Q: What does r2SCAN on HSE06 geometries give for the (Oᵢ + Sn_In) complex in cubic indium oxide (charge 0, spin 1/2, on the In site with 6 O at a mean 2.19 Å, about C1 symmetry, nucleus: In with 6 O at 2.09 to 2.21 Å, 3.84 Å from the atom with the most spin) (remark: this charge is never the stable one)?
A: The ¹¹⁵In nuclear quadrupole coupling constant is 140 MHz and the net unpaired spin inside the atomic Voronoi polyhedron is 0.002 electrons.

Q: What does r2SCAN on HSE06 geometries give for Ir on Ga's site in InGaZnO4 (P2/m) (Ga and Zn ordered in rows, charge 0, spin 1, about Cs symmetry, nucleus: In with 6 O at 2.16 to 2.25 Å, 3.72 Å from the atom with the most spin)?
A: The ¹¹⁵In nuclear quadrupole coupling constant is 198 MHz and the net unpaired spin inside the atomic Voronoi polyhedron is 0.001 electrons.